{"compound": "SrLu₇Nb₈C₁₆", "space_group": "#2", "method": "r2SCAN", "atomic volume [Å^3/atom]": 12.8}